Computed values

gaseous InMe2(iPr), name: isopropyldimethylindium by ωB97M-V without VV10//ωB97X-D3(BJ) (remark: not checked against measurements) -> mean static electronic polarizability 15.3 Å³
clean Mo(110), reaction SiMe3(NHSiMe3) → SiMe3* + NHSiMe3* (SiMe3(NHSiMe3) = hexamethyldisilazane), 1.12 nm² surface unit cell, gas-phase pressure of 10 Pa by transition-state theory on r2SCAN+rVV10 (remark: this method missed its lab check on sticking probabilities; crowded by its periodic images; from a constrained structure, not a true saddle; the product can fall back, so it assumes a further step that takes 1 s; with estimated vibrations) -> log10 of the net rate per site in s⁻¹, ignoring competing reactions (150 °C) 4.3, log10 of the net rate per site in s⁻¹, ignoring competing reactions (250 °C) 4.3, log10 of the net rate per site in s⁻¹, ignoring competing reactions (350 °C) 4.1, log10 of the net rate per site in s⁻¹, ignoring competing reactions (450 °C) 2.2
amorphous TiO2 with 4.1 OH per nm², reaction MoCl5 → MoCl4* + Cl* at a full inhibitor layer of butylphosphonic acid (bound by BuPO3H2 + OH* → PC4H10O3* + H2O; 3.4 per nm²), less one molecule per cell,, 1.46 nm² cell, gas at 10 Pa by transition-state theory on r2SCAN+rVV10 (remark: not checked against measurements; from a constrained structure, not a true saddle; one patch of a glass that a learned potential made; the product can fall back, so it assumes a further step that takes 1 s; the reference layer relaxed to a lower form; with estimated vibrations) -> log10 of the net rate per site in s⁻¹, ignoring competing reactions (250 °C) -7.4, log10 of the net rate per site in s⁻¹, ignoring competing reactions (400 °C) -8.9, log10 of the net rate per site in s⁻¹, ignoring competing reactions (550 °C) -9.8
c-Si, Ga-vacancy complex (Ga_Si–Vac_Si), spin state with total moment 0 μB for defect charge +1 and 1 μB for defect charge 0 by r2SCAN (remark: such energies were too low in their lab check) -> vertical emission energy if radiative (electron capture at charge +1) 0.58 eV, vertical photoionization energy (hole release from charge +1) 0.20 eV
gaseous SeH, name: selenium monohydride by ωB97X-D3(BJ) -> Se-H distance 1.467 Å
wet-etch step in which HF in water breaks the Si-O bond of the SiO2 cluster model SiF3-OSi(OH)2F, 3 additional explicit water molecules, 1 M etchant, associative mechanism by ωB97M-V/SMD//B3LYP-D4 (remark: this method missed its lab check) -> Gibbs energy of the reactant complex relative to the separated reactants (25 °C) 17.2 kJ/mol, Gibbs energy of the first transition state relative to the separated reactants (Si-F forms and H transfer, 25 °C) 21.4 kJ/mol, Gibbs energy of the first intermediate relative to the separated reactants (adduct, 25 °C) -7.4 kJ/mol, Gibbs energy of the second transition state relative to the separated reactants (Si-O forms and H transfer, 25 °C) 8.9 kJ/mol, Gibbs energy of the second intermediate relative to the separated reactants (adduct, 25 °C) 0.3 kJ/mol, Gibbs energy of the third intermediate relative to the separated reactants (adduct, 25 °C) -6.2 kJ/mol
BCl3 over a complete fcc-hollow H adlayer on Ru(0001), molecular adsorption, coverage 0.99 nm⁻² by vdW-DF2 (remark: not checked against measurements) -> adsorption energy (negative if bound) -0.35 eV
the asymmetric 47° grain boundary (-3 7 -6)/(-3 1 -6) in C11b WSi2 by RPBE (remark: not checked against measurements; a lower structure may exist) -> grain boundary energy 2 J/m²